## GeSb₄Se₄ (P3̄m1, no. 164)
HSE06 results
theoretical HOMO-LUMO energy gap ΔEHL: 0.029 eV

## sodium indium sulfide Na₅InS₄ (P2₁/m, no. 11), Sn incorporated on the In sublattice, 1 in 4
LDA results
remark: doubtful: it includes the strain energy of another functional's geometry
substitution energy: 1.22 eV

## MgLa2Cu3Zn4 (P-4m2), neutral La-on-Mg antisite, 40-atom cell
r²SCAN results
average nearest-neighbor outward relaxation at the defect site: 0.179 Å
maximum host-atom displacement: 0.253 Å

## La2ScZrAs4 (P2/m), neutral La vacancy (site 2 of 2), 32-atom cell
HSE06 results
DOS within ~0.4 eV of EF: 0.134 states/eV per atom

## Y₆Te₃Se₂ (C2/m, no. 12), neutral Se vacancy, 33-atom cell
r²SCAN results
DOS within ~0.4 eV of EF: 0.627 states/eV per atom

## TiIrZn2 (P21/m), (010) surface, 8.5 Å film
PET-MAD-S 1.6 (machine-learned potential) results
γ_surf: 1.79 J/m2

## Sn₃Ge₄SeTe₆ (R3m, no. 160), P incorporated on the Se sublattice, 1 in 4
r²SCAN results
theoretical max. energy gap near EF: 0.234 eV
theoretical HOMO-LUMO energy gap ΔEHL: 0.000 eV

## wolframite-type indium vanadate (P2/c, no. 13), H incorporated on the O sublattice (4-fold site), 1 in 32
mBEEF results
remark: doubtful: it includes the strain energy of another functional's geometry
substitution energy: 3.01 eV

## Ca2PdCuP2 (P-6m2), Pt substituting for Pd, 1 in 4
MS-PBEl results
remark: doubtful: it includes the strain energy of another functional's geometry
substitution energy: -0.24 eV

## intermetallic Sc₃HfPd₄ (R3̄m, no. 166)
PBEsol results
elastic constant C33: 186.2 GPa
elastic constant C44: 38.71 GPa
ν (Hill average): 0.354
polycrystalline P-wave velocity: 4.583 km/s
shear sound speed (polycrystalline): 2.179 km/s
Debye temperature from elastic wave velocities: 280.7 K

## lanthanum cobalt oxyphosphide (P4/nmm, no. 129), (100) face, 3.9 Å film
PBEsol results
highest spin magnetic moment among all atomic sites: 0.000 Bohr magnetons

## yttrium copper selenide YCuSe₂ (P3m1, no. 156), neutral Se vacancy (4-fold site), 36-atom cell
HSE06 results
theoretical max. energy gap near EF: 2.179 eV